Simulation summary

The reaction Ge-S + HBr → Ge-Br + H-S of one molecule with one Ge-S bond in amorphous GeS2 (at one 2.27 Å bond picked as typical, with the attacked Ge bonded to 4 S, and the leaving S to 2 Ge at an angle of 82° to the bond) was studied in PBE0-D3(BJ) on r2SCAN+rVV10 geometries (remark: not checked against measurements; a learned potential made the glass), where its energy of the pre-reaction complex relative to the gas-phase molecule and the bare glass equals -0.42 eV.

thermal ALD of IrAl on Al/Ir-terminated IrAl(110) from Ir(EtCp)(cod), then AlI3, then H2 (doses: 10 Pa for 2 s then 100 Pa for 10 s then 100 Pa for 10 s, with 5 s purges, cod: 1,5-cyclooctadiene) was studied in a mean-field microkinetic model on r2SCAN+rVV10//rev-vdW-DF2 (worse than guessing on published processes) (remark: this model missed its lab check; the model has no sink for the precursor's carbon, so any that stays limits growth; no growth of IrAl, with solid C favoured; that may be false, as this functional puts deposition too far uphill), where its net GPC (Al, 400 °C) equals 0.033 atoms/nm² and its net GPC (Ir, 400 °C) equals 0.033 atoms/nm².

Within r2SCAN ΔSCF on r2SCAN+rVV10 geometries, a surface Ga atom (bonded to 3 O, and to N of the adsorbate; level with the adsorbate-free surface's top heavy atom) beside the adsorbed product of the step NH3 → NH2* + H* (NH3 dissociates at a bond to H) on clean (010) surface of β-Ga2O3 (adsorbed at a surface density of 0.73 × 10¹⁴ per cm²) (remark: its lab check passed, but had no case like this; the surface is metastable, as it has a lower form; the product may have lower forms) is found to have a ΔBE(Ga 2p3/2) vs. the substrate peak of -0.07 eV, an initial-state contribution to the Ga 2p3/2 core-level shift relative to the substrate peak of -0.09 eV and a Ga 2p3/2 core-level shift from the substrate line (final-state part only) of 0.02 eV.

Within ωB97M-V//ωB97X-D3(BJ), an intermediate of the gas-phase reaction Ti(N(CH3)2)4 + Si(NH2)4 → Ti(N(CH3)2)3(NH2) + Si(NH2)3(N(CH3)2) (singlet, with both the old and the new bonds; second reactant: a molecular model of an amino group; surface modeled: silicon nitride) (remark: not checked against measurements) is found to have an enthalpy minus the summed enthalpies of the isolated reactants, all at 298 K of -13.5 kJ mol⁻¹.